Simulation summary

Formula; Symmetry; System; Method; Remark; Result
Li2Ga2Se3Te; C2; on the lattice of Li2Ga2S3Te; SevenNet-0 (machine-learned potential); -; B0 53 GPa
HfPdAgAl; P-42m; -; MACE-MPA-0 (machine-learned potential); -; volume 17 Å^3/atom
HfZrTi2O8; Cm; -; r2SCAN meta-GGA; -; volume 13 Å^3/atom
Sr2HfPbO6; R3; -; GW (G0W0@r2SCAN); -; computed Eg^dir 4.021 eV
V2Au; C2/m; +1% biaxial strain in the (100) plane, other dimensions held; HISS; -; "electronic density of states near the Fermi level (within about 0.2 eV) 0.514 states/eV per atom; strain energy 3.664 meV per atom; direction-averaged in-plane stress σip (positive for tension) 4.047 GPa"
FePbGe; Ima2; -; r2SCAN meta-GGA; doubtful: it includes the strain energy of another functional's geometry; heat of formation 0.3 eV atom⁻¹
Gd2Pd6In; P-3m1; -; HSE06 hybrid DFT; -; "spin polarisation in the vicinity of the Fermi level 4.58 %; polycrystalline shear modulus in the Voigt-Reuss-Hill approximation 25.31 GPa; E_VRH 70.48 GPa; elastic constant C11 176.2 GPa; elastic constant C12 76.75 GPa; elastic constant C13 88.71 GPa"
La2TiZnAs2O2; P-4m2; -0.75% uniaxial strain along [100]; PBEsol+DMFT; -; "largest lasting magnetic moment of any d shell in the paramagnetic regime 0.465 Bohr magnetons; largest instantaneous d-shell magnetic moment 1.694 Bohr magnetons; quasiparticle mass renormalisation 1.339"